Computed values

crystal	case	theory	remark	result
first intermediate in the aqueous cleavage of the Si-N bond of Si(OH)3-N(SiH3)2 (a cluster model of silicon nitride) by NH2OH (by its O)	3 further explicit waters, etchant at 1 mol/L, associative path; at this point: adduct	B3LYP-D4/C-PCM	-	r(Si–N_leaving) 1.748 Å
reaction CH3O* → CH3* + O* on Si-terminated ZrSi2(021) (axes c < a < b)	-	harmonic transition-state theory on rev-vdW-DF2	this method missed its lab check on barriers	lg(k$_{fwd}$/s⁻¹) at 200 °C -2.5; lg(k$_{fwd}$/s⁻¹) at 300 °C 0.3; lg(k$_{fwd}$/s⁻¹) at 400 °C 2.2; log₁₀(k_−1/s⁻¹), reverse step, per site with θ = 1 for each reacting adsorbate, T = 300 °C -11.8
indium(III) phosphide	boron incorporated on the phosphorus sublattice, charge -2, no free-carrier scattering, 1e20 defects/cm³	HSE06 (partly with r2SCAN force constants) + T-matrix and Boltzmann transport	the same calculation in r2SCAN missed its lab check on dopants that give free carriers; the defect's scattering is probably a little low	mode-averaged phonon-defect scattering rate at ν = 0.5 THz 0.0048 ns⁻¹; mode-averaged phonon-defect scattering rate at ν = 1 THz 0.12 ns⁻¹; mode-averaged phonon-defect scattering rate at ν = 1.5 THz 3.8 ns⁻¹; mode-averaged phonon-defect scattering rate at ν = 2 THz 35 ns⁻¹; mode-averaged phonon-defect scattering rate at ν = 3 THz 63 ns⁻¹
glassy Si$_{3}$N$_{4}$	one Ar atom, at one cell's bottleneck, in a ring of 6 Si and 6 N atoms, centred 1.3 Å from the nearest atom of the undisturbed glass, closest contact Ar to Si 2.24 Å	r2SCAN+rVV10	not checked against measurements; a learned potential made the glass; bonds of the glass change; a lower path may be missing	activation energy of permeability (peak of the lowest-barrier path across the glass, gas-phase reference) 8.30 eV; E$_{TS}$ − E$_{min}$ for diffusion (TS: highest point of the easiest path through the glass, min: lowest-energy site) 5.93 eV; zero-point energy (ZPE) correction to the energy barrier for permeation 0.05 eV
heavily tungsten-doped SnO$_{2}$ (P42/mnm) with 2.08% tin-site substitution (5.7×10²⁰ cm⁻³)	periodic array of neutral dopants, at the undoped r2SCAN lattice, no spin-orbit coupling	TASK on r2SCAN geometries	the same calculation in HSE06 missed its lab check; dopant states pin the Fermi level, so the carrier count is an estimate	E$_{F}$ − E$_{V}$ 3.406 eV; energy upshift ΔE of the fundamental absorption edge 0.863 eV; optical effective mass of electrons m*$_{opt}$ 0.353 m₀; unscreened plasma frequency 1.33 eV
gas-phase reaction Ba(MeCp)2 → Ba(MeCp) + MeCp	-	ωB97M-V//PBE0-D3(BJ)	not checked against measurements	BDE at 298 K 369.6 kJ mol⁻¹; ΔG$_{r}$ at 298 K and 1 bar 314 kJ mol⁻¹; ΔG$_{r}$ at 500 K and 1 bar 273 kJ mol⁻¹; ΔG$_{r}$ at 700 K and 1 bar 233 kJ mol⁻¹
gas-phase dissociative ionization e⁻ + SiH2(tBu) → SiH2 + tBu⁺ + 2 e⁻	-	ωB97M-V//ωB97X-D3(BJ)	not checked against measurements	thermochemical reaction threshold ΔE(0 K) 8.84 eV
baddeleyite-type hafnia	beryllium incorporated on the hafnium sublattice, in its lowest form at each charge	HSE06	not checked against measurements	lowest principal value of the elastic dipole tensor for q = -2, E$_{F}$ = E$_{VBM}$ (positive = expansive) -1.8 eV; elastic dipole P$_{mid}$ (intermediate eigenvalue, positive for outward expansion of the crystal), charge -2, E$_{F}$ = VBM 2.1 eV; elastic dipole tensor, max. principal value (q = -2, E$_{F}$ at VBM, > 0 for expansion) 11.1 eV